Crystal & Symmetry & Case & Method & Formation energy [eV per atom] & experiment \\
\hline
SmHO & P4/nmm & - & DFT (r2SCAN) & -2.4 & - \\
BaSnF6 & R-3m & - & r2SCAN+rVV10 & -3.4 & - \\
Pb4Te3Se & P2/c & - & r2SCAN+rVV10 & -0.5 & - \\
Sc2Rh3Au3 & Pmmm & - & DFT (r2SCAN) & -0.7 & - \\
Rb2Mg2S3 & C2/m & - & r2SCAN+rVV10 & -1.6 & - \\
In2Nb3S6 & P-62m & - & DFT (r2SCAN) & -1.0 & - \\
half-Heusler ZrPdSn & - & - & r2SCAN+rVV10 & -0.9 & - \\
ordered Hf0.25Ti0.75 & P63/mmc & - & DFT (r2SCAN) & 0.0 & - \\
CePd2Sn2 & P21/m & - & DFT (r2SCAN) & -0.8 & - \\
DyNbO4 & I41/a & - & DFT (r2SCAN) & -3.5 & - \\
Ca4N2BrF & Pm & - & DFT (r2SCAN) & -1.9 & - \\
Mn2AlN & P63/mmc & - & DFT (r2SCAN) & -0.4 & - \\
PdThS2 & P3m1 & - & rev-vdW-DF2 & -1.5 & - \\
anatase (TiO2) & - & - & DFT (r2SCAN) & -3.3 & formation enthalpy = -939.7 kJ/mol (anatase, 298 K) \\
Y2Co2SiC & Immm & - & DFT (r2SCAN) & -0.5 & - \\
HfSn2 & P6222 & - & DFT (r2SCAN) & -0.3 & - \\
Eu2IrGa3 & P63/mmc & - & DFT (r2SCAN) & -0.7 & - \\
BaHo2Te4 & Pnma & - & r2SCAN+rVV10 & -1.8 & - \\
CaNiN & P42/mmc & - & DFT (r2SCAN) & -0.8 & - \\
Mn2FeGe3 & Cmmm & - & DFT (r2SCAN) & -0.1 & - \\
Sc3TaN4 & Pm-3m & - & DFT (r2SCAN) & -2.0 & - \\
K3FeAs2O6 & P-3m1 & - & r2SCAN+U & -1.7 & - \\
BaZnCoF7 & P21/c & - & r2SCAN+U & -2.9 & - \\
SrAgP & P63/mmc & - & DFT (r2SCAN) & -0.9 & - \\
NdOsI & P-3m1 & - & vdW-DF-cx & -0.7 & - \\
Mo2C & Pbcn & - & DFT (r2SCAN) & -0.1 & formation enthalpy = -52.3 kJ/mol (orthorhombic, 298 K) \\
CaMg & Pm-3m & - & r2SCAN+rVV10 & -0.1 & - \\
CoC5H5O4NS·3H2O & P21 & - & r2SCAN+rVV10 & -0.7 & - \\
Rh2Zn5 & R-3m & - & DFT (r2SCAN) & -0.4 & - \\
TiVS3 & P21/m & - & DFT (r2SCAN) & -1.4 & - \\
BaSrAl4O8 & Imm2 & - & DFT (r2SCAN) & -3.3 & - \\
B2 CoGa & - & spin-paired calculation & DFT (r2SCAN) & -0.2 & CoGa (B2, Pm-3m): formation enthalpy = -71 kJ/mol, or -0.37 eV/atom \\